{"compound": "the reaction NO* → N* + O* on Hf/N-terminated HfN(100)", "method": "rev-vdW-DF2", "remark": "this method missed its lab check; the path may rise further; only an estimate, as no saddle converged", "activation barrier from the adsorbed reactant [eV]": 0.27}
{"compound": "reaction Rh(acac)(CO)2* → Rh(acac)(CO)* + CO* on Rh(211) precovered with 1.7 acac per nm²", "system": "1.78 nm² cell, acac: acetylacetonate", "method": "RPBE//rev-vdW-DF2", "activation barrier from the adsorbed reactant [eV]": 1.35}
{"compound": "the reaction Mo(CH2CHCH2)(CO)2* → Mo(CH2CHCH2)(CO)* + CO* on Mo(111)", "method": "RPBE//rev-vdW-DF2", "activation barrier from the adsorbed reactant [eV]": 0.04}
{"compound": "dissociation of adsorbed Al(CH3CH(CH2)CH3)Br2 into adsorbed AlBr2 and adsorbed CH3CH(CH2)CH3 on Al-terminated D023-ZrAl3(110)", "method": "RPBE//rev-vdW-DF2", "activation barrier from the adsorbed reactant [eV]": 0.44, "energy of the transition state relative to the gas-phase reactant [eV]": -0.54}
{"compound": "dissociation of adsorbed MoNBr2 into adsorbed MoBr2 and N on Mo/N-terminated β-Mo2N(001)", "method": "RPBE//rev-vdW-DF2", "remark": "a lower path, on which other bonds change too, may exist; a much lower path may exist", "activation barrier from the adsorbed reactant [eV]": 1.57}
{"compound": "reaction Ni(CH2CHCH2)2* → Ni(CH2CHCH2)(CH2CHCH)* + H* on Ni-terminated δ-Ni2Si(100) (axes b < a < c) precovered with 5.7 Cl per nm²", "system": "cell cross-section 1.05 nm^2", "method": "optB88-vdW//rev-vdW-DF2", "remark": "the same calculation in rev-vdW-DF2 missed its lab check on clean surfaces' barriers", "activation barrier from the adsorbed reactant [eV]": 1.12, "energy of the transition state relative to the gas-phase reactant [eV]": -0.59}
{"compound": "H loss from SiH3Cl* to give SiH2Cl* and H* on the Si-terminated (110) facet of Mo3Si already carrying 17.0 O adatoms per nm²", "system": "cell cross-section 1.35 nm^2", "method": "rev-vdW-DF2", "remark": "this method missed its lab check on clean surfaces' barriers; the surface itself rearranges; the layer rearranges into a lower form than its reference; it may split as it lands; the layer has a lower arrangement that the search missed; counts from the reactant's rearranged layer; the top may be too high, as its layer is in a higher form than the reactant's; the search may have missed a lower arrangement of the layer; may include a further rebuilding of the surface; only an estimate, as no saddle converged", "activation barrier from the adsorbed reactant [eV]": 4.28}
{"compound": "elementary step Ir(acac)3* → Ir(acac)2* + acac* on Ir(111) with 3.7 CH3 nm⁻² preadsorbed", "system": "1.61 nm² cell, acac: acetylacetonate", "method": "RPBE//rev-vdW-DF2", "remark": "DFT didn't follow the whole path; the reactant is unbound in this method, so this means little", "activation barrier from the adsorbed reactant [eV]": 1.76}
{"compound": "elementary step *SiH3CH3 → *SiH2CH3 + *H on the Ni/Si-terminated (010) facet of NiSi in the cell setting with b < a < c", "method": "rev-vdW-DF2", "remark": "this method missed its lab check; the barrier may be too low, as DFT didn't follow the whole path", "activation barrier from the adsorbed reactant [eV]": 0.13, "energy of the transition state relative to the gas-phase reactant [eV]": -0.76}
{"compound": "the reaction Al(CH3)3* → Al(CH3)2* + CH3* on Al-terminated RuAl(100) precovered with 1.9 PF3 per nm²", "system": "1.07 nm² cell", "method": "r²SCAN+rVV10//rev-vdW-DF2", "remark": "the same calculation in rev-vdW-DF2 missed its lab check on clean surfaces' barriers; an adsorbed state may be short-lived", "activation barrier from the adsorbed reactant [eV]": 0.87}
{"compound": "the reaction CH3NH* → CH3* + NH* on Si-terminated HfSi(210) (axes b < c < a)", "method": "r²SCAN+rVV10//rev-vdW-DF2", "remark": "the same calculation in rev-vdW-DF2 missed its lab check", "activation barrier from the adsorbed reactant [eV]": 1.34}
{"compound": "conversion of the adsorbed copper complex Cu(dmap)2 into Cu(CH3N(CH3)CH2CH(CH2)O)(dmap)* + H* on Al-terminated θ-CuAl2(001) bearing 5.5 C2H5 per nm²", "system": "1.83 nm² cell, dmap: 1-dimethylamino-2-propoxide", "method": "RPBE//rev-vdW-DF2", "remark": "the surface itself rearranges; the layer rearranges into a higher form than its reference, and a lower one may exist; an adsorbed state may be short-lived; it may split as it lands; the reactant is unbound in this method, so this means little", "activation barrier from the adsorbed reactant [eV]": 1.50}